formula, symmetry, system, functional, remark, result
MgO, Fm-3m, "Tc on Mg's site, net spin 1 μB at charge 0 and 0 μB at charge -1", HISS, such values missed their lab check, vertical emission energy if radiative (electron capture at charge 0) 0.57 eV; vertical photoionization energy (electron release from charge -1) 3.07 eV; vertical emission energy if radiative (hole capture at charge -1) 4.74 eV; vertical photoionization energy (hole release from charge 0) 7.24 eV
anatase TiO₂, I4₁/amd, "Cr at the Ti position, net spin 1 μB at charge +1 and 2 μB at charge 0", DD-r2SCAN, the host also self-traps holes; such values missed their lab check, vertical emission energy if radiative (hole capture at charge 0) 0.28 eV; vertical photoionization energy (hole release from charge +1) 2.55 eV
tetragonal rutile SnO₂, -, "Si at the Sn position, net spin 1 μB at charge +1 and 0 μB at charge 0", HISS, such values missed their lab check, vertical emission energy if radiative (electron capture at charge +1) 1.36 eV; vertical photoionization energy (hole release from charge +1) 2.69 eV
3C-SiC, F-43m, "Rh on Si's site, net spin 0 μB at charge +1 and 1 μB at charge 0", DFT-r2SCAN, such energies were too low in their lab check, vertical emission energy if radiative (electron capture at charge +1) 0.09 eV; vertical photoionization energy (electron release from charge 0) 0.62 eV; vertical emission energy if radiative (hole capture at charge 0) 1.10 eV; vertical photoionization energy (hole release from charge +1) 1.63 eV
tetragonal SrTiO₃, I4/mcm, "Os at the Ti position, net spin 3 μB at charge +1 and 2 μB at charge 0", HISS, depends on the cell's size; may include a distortion of the host itself; such values missed their lab check, vertical emission energy if radiative (electron capture at charge +1) 0.08 eV; vertical photoionization energy (electron release from charge 0) 2.00 eV; vertical emission energy if radiative (hole capture at charge 0) 2.05 eV; vertical photoionization energy (hole release from charge +1) 3.98 eV
wurtzite GaN, P6₃mc, "complex formed by Al at the Ga position and interstitial H, net spin 1 μB at charge 0 and 0 μB at charge -1", DFT-HSE06, one charge is never the lowest (negative U); the pair isn't bound at some charges; such energies were too low in their lab check, vertical emission energy if radiative (electron capture at charge 0) 0.20 eV; vertical photoionization energy (electron release from charge -1) 2.25 eV; vertical emission energy if radiative (hole capture at charge -1) 0.96 eV; vertical photoionization energy (hole release from charge 0) 3.02 eV
diamond cubic Si, Fd3̄m, "complex formed by a Ge substitutional and interstitial Cu, net spin 0 μB at charge +1 and 1 μB at charge 0", HISS, depends on the cell's size; such values missed their lab check, vertical emission energy if radiative (electron capture at charge +1) 0.08 eV; vertical photoionization energy (electron release from charge 0) 0.09 eV; vertical emission energy if radiative (hole capture at charge 0) 1.33 eV; vertical photoionization energy (hole release from charge +1) 1.34 eV
zinc-blende InP, F-43m, "Pd on In's site, net spin 3 μB at charge 0 and 2 μB at charge -1", DFT-HSE06, the spin is unsure; such energies were too low in their lab check, vertical emission energy if radiative (electron capture at charge 0) 0.50 eV; vertical photoionization energy (electron release from charge -1) 0.84 eV; vertical emission energy if radiative (hole capture at charge -1) 0.51 eV; vertical photoionization energy (hole release from charge 0) 0.85 eV
zinc-blende ZnS, F-43m, "vacancy of Zn, net spin 1 μB at charge +1 and 0 μB at charge 0", DFT-r2SCAN, the spin is unsure; one charge would lose its carrier to a band; such energies were too low in their lab check, vertical emission energy if radiative (electron capture at charge +1) 2.59 eV; vertical photoionization energy (hole release from charge +1) 0.12 eV
bixbyite In₂O₃, Ia3̄, "complex formed by Mo at the In position and an In-site vacancy, on the In site with 6 O neighbours at a mean 2.19 Å and the In site with 6 O neighbours at a mean 2.19 Å, net spin 1 μB at charge +3 and 0 μB at charge +2", DD-r2SCAN, one charge is never the lowest (negative U); the host also self-traps holes; such values missed their lab check, vertical emission energy if radiative (hole capture at charge +2) 0.37 eV; vertical photoionization energy (hole release from charge +3) 3.39 eV
monoclinic ZrO2, P21/c, "Pb on Zr's site, net spin 0 μB at charge 0 and 1 μB at charge -1", DD-r2SCAN, one charge is never the lowest (negative U); the host also self-traps holes; such values missed their lab check, vertical emission energy if radiative (hole capture at charge -1) 2.45 eV; vertical photoionization energy (hole release from charge 0) 4.82 eV
rutile GeO2, P42/mnm, "Zn on Ge's site, net spin 1 μB at charge -1 and 0 μB at charge -2", DFT-HSE06, such energies were too low in their lab check, vertical emission energy if radiative (electron capture at charge -1) 2.04 eV; vertical photoionization energy (electron release from charge -2) 3.47 eV; vertical emission energy if radiative (hole capture at charge -2) 0.30 eV; vertical photoionization energy (hole release from charge -1) 1.73 eV
monoclinic HfO2, P21/c, "W on Hf's site next to a vacancy of O, on the O site with 3 Hf neighbours at a mean 2.08 Å, net spin 2 μB at charge -2 and 1 μB at charge -3", DD-r2SCAN, the spin is unsure; the host also self-traps holes; such values missed their lab check, vertical emission energy if radiative (hole capture at charge -3) 4.76 eV; vertical photoionization energy (hole release from charge -2) 6.38 eV
α-quartz SiO₂, P3₂21, "complex formed by Zr at the Si position and a Si-site vacancy, net spin 0 μB at charge 0 and 1 μB at charge -1", DD-r2SCAN, a lower electronic state was found; such values missed their lab check, vertical emission energy if radiative (electron capture at charge 0) 0.88 eV; vertical photoionization energy (electron release from charge -1) 10.09 eV; vertical emission energy if radiative (hole capture at charge -1) 0.49 eV; vertical photoionization energy (hole release from charge 0) 9.70 eV
hexagonal La₂O₃, P3̄m1, "O self-interstitial, net spin 1 μB at charge -1 and 0 μB at charge -2", DFT-r2SCAN, one charge is never the lowest (negative U); such energies were too low in their lab check, vertical emission energy if radiative (electron capture at charge -1) 2.03 eV
beta-Si₃N₄, -, "complex formed by C at the Si position and Ti at the Si position, net spin 0 μB at charge 0 and 1 μB at charge -1, in a metastable form at charge -1", DFT-HSE06, such energies were too low in their lab check, vertical emission energy if radiative (electron capture at charge 0) 1.50 eV; vertical photoionization energy (electron release from charge -1) 3.03 eV; vertical emission energy if radiative (hole capture at charge -1) 2.74 eV; vertical photoionization energy (hole release from charge 0) 4.26 eV
wurtzite AlN, P63mc, "Ag on Al's site, net spin 1 μB at charge -1 and 0 μB at charge -2", HISS, such values missed their lab check, vertical emission energy if radiative (electron capture at charge -1) 3.08 eV; vertical photoionization energy (electron release from charge -2) 4.56 eV; vertical emission energy if radiative (hole capture at charge -2) 2.05 eV; vertical photoionization energy (hole release from charge -1) 3.53 eV
cubic ZnSe, -, "Sn at the Zn position, net spin 1 μB at charge +1 and 0 μB at charge 0", DD-r2SCAN, such values missed their lab check, vertical emission energy if radiative (electron capture at charge +1) 0.70 eV; vertical photoionization energy (electron release from charge 0) 1.57 eV; vertical emission energy if radiative (hole capture at charge 0) 1.24 eV; vertical photoionization energy (hole release from charge +1) 2.11 eV
α-Al2O3, R-3c, "Si on Al's site next to interstitial H, net spin 1 μB at charge -1 and 0 μB at charge -2, in a metastable form at charge -1", DD-r2SCAN, it has rearranged away from the named sites; such values missed their lab check, vertical emission energy if radiative (electron capture at charge -1) 0.13 eV; vertical photoionization energy (electron release from charge -2) 4.73 eV; vertical emission energy if radiative (hole capture at charge -2) 5.42 eV; vertical photoionization energy (hole release from charge -1) 10.02 eV
Si2N2O, Cmc21, "Bi on Si's site, net spin 1 μB at charge 0 and 0 μB at charge -1", HISS, such values missed their lab check, vertical emission energy if radiative (electron capture at charge 0) 3.23 eV; vertical photoionization energy (electron release from charge -1) 5.64 eV; vertical emission energy if radiative (hole capture at charge -1) 1.79 eV; vertical photoionization energy (hole release from charge 0) 4.20 eV
zinc-blende GaP, -, "P-site vacancy, net spin 0 μB at charge +1 and 1 μB at charge 0", DD-r2SCAN, one charge is never the lowest (negative U); such values missed their lab check, vertical emission energy if radiative (electron capture at charge +1) 0.72 eV; vertical photoionization energy (electron release from charge 0) 1.52 eV; vertical emission energy if radiative (hole capture at charge 0) 0.84 eV; vertical photoionization energy (hole release from charge +1) 1.64 eV
zinc-blende AlAs, F-43m, "Al on As's site, net spin 1 μB at charge -1 and 0 μB at charge -2", HISS, such values missed their lab check, vertical emission energy if radiative (electron capture at charge -1) 0.21 eV; vertical photoionization energy (electron release from charge -2) 0.83 eV; vertical emission energy if radiative (hole capture at charge -2) 1.55 eV; vertical photoionization energy (hole release from charge -1) 2.17 eV
cubic Y₂O₃, Ia3̄, "Hf at the Y position, on the Y site with 6 O neighbours at a mean 2.28 Å, net spin 0 μB at charge +1 and 1 μB at charge 0, in a metastable form at charge +1", DD-r2SCAN, the host also self-traps holes; such values missed their lab check, vertical emission energy if radiative (hole capture at charge 0) 4.50 eV
monoclinic Ga₂O₃, -, "P at the O position, on the O site with 3 Ga neighbours at a mean 1.91 Å, net spin 0 μB at charge +1 and 1 μB at charge 0, in a metastable form at charge +1", HISS, a lower electronic state was found; one charge is never the lowest (negative U); the host also self-traps holes; such values missed their lab check, vertical emission energy if radiative (hole capture at charge 0) 1.21 eV